DFT results

Ti4GaGe (space group P-6m2) (on the lattice of Ti4GaSn) was studied in DFT (r2SCAN), where its mean nearest-neighbor separation equals 2.698 angstrom and its average distance from the Ge site to its 11 nearest neighbors equals 2.871 angstrom.
Within DFT (r2SCAN), K2AgI2Br (space group Immm) (on the lattice of K2NaI2Br) (remark: without LO-TO splitting) is found to have an ω_max(Γ) of 128 1/cm.
Within HISS, CaMgPd2Si2 (space group P-3m1) is found to have a density of states N(E) averaged over approximately EF ± 0.2 eV of 0.333 states/eV per atom.
CdZnS2 (space group Pmc21) was studied in hybrid DFT (HSE06), where its theoretical Eg^dir equals 2.643 eV.
Within hybrid DFT (HSE06), manganese orthovanadate (space group P-1) (on the lattice of Zn3V2O8) is found to have a magnetic moment per atom of 1.15 μB/atom.
Within MACE-MPA-0 (machine-learned potential), ordered Hf0.75Zr0.25B (space group Cm) is found to have a bulk modulus B of 172 GPa.
Within LAK, BaSiSe3 (space group C2/m) is found to have a formation energy per atom of -1.26 eV/atom.
Within r2SCAN+rVV10, Sc2NiIr (space group Cmmm) is found to have a cell volume per atom of 16.0 A^3/atom.
Within DFT (PBEsol), SrCaAu2Ga2 (space group P-3m1) is found to have a min. optical phonon freq. at Γ (imag. as negative) of 57.37 1/cm.
Within DFT (r2SCAN), KAg2YCl6 (space group R-3) is found to have a theoretical Eg^dir of 3.817 eV.
Within DFT (r2SCAN), rubidium hydrosulfide (space group Cmc2_1) (at 3 GPa) is found to have a static k value of 5.6.
NbMoSeTe3 (space group P3m1) was studied in optB88-vdW, where its density of states N(E) averaged over approximately EF ± 0.2 eV equals 0.627 states/eV per atom.
Within DFT (r2SCAN), YScSb2 (space group R-3m) (remark: without LO-TO splitting) is found to have an ω_max(Γ) of 227 1/cm.
HfTe (space group P-6m2) was studied in GAM (remark: doubtful: it relaxed to a cell whose proportions differ from the given one's by over 8%; without LO-TO splitting), where its ω_max(Γ) equals 181 1/cm.
Y2O2ClBr (space group P4mm) was studied in SOGGA, where its effective mass of electrons equals 0.83 m_0.
Within DFT (PBEsol), ordered ZnS0.8Se0.2 (space group I-4) is found to have an effective mass of electrons of 0.15 m_0.